Task: estimate the r²SCAN+SOC result for YSc₂ZrSb₂ (I4mm, tetragonal) (remark: doubtful: it includes the strain energy of another functional's geometry).
Answer: formation energy from the elements -0.86 eV/atom

Q: What does PBEsol give for Ba₂Mg₂AsPO (Cmcm, orthorhombic)?
A: The formation energy from the elements is -1.45 eV/atom.

Q: What does rev-vdW-DF2 give for Cd₂Sn₄Se₅S (Cmmm, orthorhombic)?
A: The formation energy from the elements is -0.48 eV/atom.

Task: estimate the PET-MAD-S 1.6+D3(BJ) (machine-learned potential) result for W2S3Te (C2/m).
Answer: formation energy from the elements -0.76 eV/atom

Task: estimate the HSE06 result for TaTiRu₆ (Pmm2, orthorhombic) (remark: doubtful: it includes the strain energy of another functional's geometry).
Answer: formation energy from the elements -0.24 eV/atom

Task: estimate the HSE06 result for InAu2SbBi2 (R3m) (remark: doubtful: it includes the strain energy of another functional's geometry).
Answer: formation energy from the elements -0.03 eV/atom

Task: estimate the PET-OMat-S (machine-learned potential) result for Ge₄P₅N₃ (R3, rhombohedral).
Answer: formation energy from the elements 0.24 eV/atom

Q: What does LDA give for Cr₄Ni (Fmmm, orthorhombic) (remark: doubtful: it includes the strain energy of another functional's geometry)?
A: The formation energy from the elements is 0.06 eV/atom.

Q: What does PET-OMat-S (machine-learned potential) give for PtCoCu₂Al₄ (I4/mmm, tetragonal)?
A: The formation energy from the elements is -0.48 eV/atom.

Task: estimate the r²SCAN result for LuCuAl (P-62m, hexagonal).
Answer: formation energy from the elements -0.51 eV/atom

Q: What does MACE-MPA-0 (machine-learned potential) give for MgNiSn₂ (Cmmm, orthorhombic)?
A: The formation energy from the elements is -0.16 eV/atom.

Q: What does MACE-MPA-0 (machine-learned potential) give for V₅InB₂ (Immm, orthorhombic)?
A: The formation energy from the elements is -0.15 eV/atom.

Q: What does SevenNet-l3i5 (machine-learned potential) give for ScZrTaO₆ (P4₂nm, tetragonal)?
A: The formation energy from the elements is -3.21 eV/atom.

Q: What does PET-OMat-S (machine-learned potential) give for Ta₂TiFe₃As₃ (Amm2, orthorhombic)?
A: The formation energy from the elements is -0.43 eV/atom.

Task: estimate the vdW-DF-cx result for VRu₂Zn (Fm-3m, cubic) (remark: doubtful: it includes the strain energy of another functional's geometry).
Answer: formation energy from the elements -0.18 eV/atom

Q: What does PET-MAD-S 1.6 (machine-learned potential) give for Ta₂W₂C₃Si (C2/m, monoclinic)?
A: The formation energy from the elements is -0.08 eV/atom.

Q: What does SevenNet-l3i5 (machine-learned potential) give for AgInSO (P2/m) (remark: doubtful: the cell's symmetry or starting geometry may have kept it from a lower structure)?
A: The formation energy from the elements is -0.63 eV/atom.

Q: What does r²SCAN+SOC give for Pt₄Cu₅Al (P-1, triclinic) (remark: doubtful: it includes the strain energy of another functional's geometry)?
A: The formation energy from the elements is -0.36 eV/atom.

Task: estimate the r²SCAN result for Ag₈Al₃Ga₃ (Pm, monoclinic).
Answer: formation energy from the elements 0.01 eV/atom

Task: estimate the HSE06 result for Ca6Mg5Al (Immm) (remark: doubtful: it includes the strain energy of another functional's geometry).
Answer: formation energy from the elements -0.09 eV/atom

Q: What does HSE06 give for SbPS₄ (C222₁, orthorhombic)?
A: The formation energy from the elements is -0.21 eV/atom.

Task: estimate the rev-vdW-DF2 result for Hf₃ZrTaS₆Se₄ (Cm, monoclinic).
Answer: formation energy from the elements -1.45 eV/atom

Q: What does r²SCAN give for InGa₃AlAs₃Sb₂ (Cm, monoclinic)?
A: The formation energy from the elements is -0.34 eV/atom.

Q: What does PBEsol give for Pd₂Bi (P-62m, hexagonal)?
A: The formation energy from the elements is -0.21 eV/atom.

Task: estimate the PET-OMat-S (machine-learned potential) result for HfZr₃Ni₄Au₂ (Amm2, orthorhombic).
Answer: formation energy from the elements -0.58 eV/atom

Task: estimate the HSE06 result for Ta₄Cr₃C₇ (R3, rhombohedral).
Answer: formation energy from the elements -0.38 eV/atom

Q: What does rVV10 give for a sheet of BiTe2Br4 (P-1) (1 layer)?
A: The formation energy from the elements is -0.56 eV/atom.

Task: estimate the PBEsol result for Ni4GeSi (Pmn21).
Answer: formation energy from the elements -0.49 eV/atom

Q: What does r²SCAN+rVV10 give for Co3Cu (R-3m) (remark: doubtful: it includes the strain energy of another functional's geometry)?
A: The formation energy from the elements is 0.05 eV/atom.

Q: What does LAK give for La₂Pd₃AgP₄ (P-4m2, tetragonal) (remark: doubtful: it includes the strain energy of another functional's geometry)?
A: The formation energy from the elements is -0.82 eV/atom.

Task: estimate the PBEsol result for Cd₃ZnSe₄ (I-42m, tetragonal).
Answer: formation energy from the elements -0.59 eV/atom

Task: estimate the HSE06 result for Ba2Sr3Ta4O15 (P3m1).
Answer: formation energy from the elements -3.16 eV/atom